Computed values

trigonal Au₂Cu (P-3m1) by PW91 => calculated VBM–CBM gap 0.00 eV
orthorhombic chromium monoboride (Cmcm), (001) face, thickness t = 4.4 Å by GGA-PBEsol (remark: doubtful) => electronic density of states near the Fermi level (within about 0.2 eV) 1.253 states/eV per atom
RbThCuS3 (Cmcm), neutral H interstitial, 36-atom cell by r²SCAN => net spin magnetic moment per cell 1 μ_B, largest on-site spin moment 0.402 μ_B
Hf2ZrCN2 (P3m1), neutral N interstitial, 24-atom cell, from the pure elements by PET-OMat-S (machine-learned potential) => ΔE_f 2.52 eV
CoNiSi₂, (010)-cut slab, ~12 Å thick, indexed on the ordered crystal's axes, outermost Co replaced by Ru by GGA-PBEsol => E_vac − E_F 4.33 eV
trigonal GeSSe (P3m1), neutral S-on-Se antisite (S_Se) (site 1 of 2), 24-atom simulation cell, with respect to the elemental phases by PBE+D3(BJ) => ΔE_f -0.34 eV
rhombohedral LiAgCl₂ (R3m), substitutional O on the Cl site (O_Cl) (next to 1 Ag and 3 Li), 1 out of 14 by GGA-PBEsol => net spin magnetic moment per cell 0.982 μ_B, largest on-site spin moment 0.185 μ_B
orthorhombic La₂PtAu (Amm2), (010) face, thickness t = 7.9 Å by GGA-PBEsol => surface energy per unit area 1.07 J/m²
hexagonal Hf₃Co₃Ge₂Si (P-6) by GGA-PBEsol => density 11.30 g/cm^3, ⟨d_NN⟩ 2.490 Å, a 6.262 Å, c-axis lattice parameter 3.832 Å, mean Hf–neighbor distance (15 nearest neighbors) 2.932 Å
hexagonal Sr₂AgAuBi₂ (P-6m2) by GGA-PBE (remark: without LO-TO splitting) => highest-frequency Γ mode without LO–TO splitting 125 cm⁻¹
tetragonal TiNbRu₄Al₂ (P4/mmm), substitutional Si on the Al site (Si_Al) (site 1 of 2), 1 out of 8 by GGA-PBEsol => substitution energy -0.63 eV
hexagonal Ta₂NbN₃ (P-62m) by PET-OMat-S (machine-learned potential) => E_f -1.17 eV per atom
carbon, free-standing 2D crystal by GGA-PBEsol => E_vac − E_F 4.31 eV
Si3C2Ge (Imm2), (100) surface, 6.5 Å film by LDA (remark: doubtful: it includes the strain energy of another functional's geometry) => surface energy per unit area 1.75 J/m²
tetragonal WMoO₆ (P4cc), substitutional P on the O site (P_O) (next to 1 W), 1 out of 24 by r²SCAN (remark: doubtful: the moment doesn't fit the electron count, so bands are partly filled on this k-mesh) => calculated largest eigenvalue gap in the neighborhood of the Fermi level 0.349 eV, calculated energy gap between occupied and unoccupied states 0.000 eV
Ge3Si (P63mc), Ga substituting for Ge (next to 4 Ge), 1 in 24 by r²SCAN (remark: doubtful: it includes the strain energy of another functional's geometry) => substitution energy 0.13 eV